{"formula": "As dangling bond (backed by one Al, one Ga and one In) near the interface of Al2O3 on As-terminated In0.5Ga0.5As(001)", "case": "1.1 Å into the In0.5Ga0.5As from interface 1, the upper As-terminated (001) face of In0.5Ga0.5As against Al2O3, total charge 0, reaction: among the atoms of As• + H2O, a step that breaks O-H and forms As-H", "xc": "r²SCAN", "remark": "one path at one site in one model; may include a change elsewhere in the stack; not checked against measurements", "relative energy of the initial state (zero: separated neutral dangling bond and H2O gas molecule) [eV]": -0.57}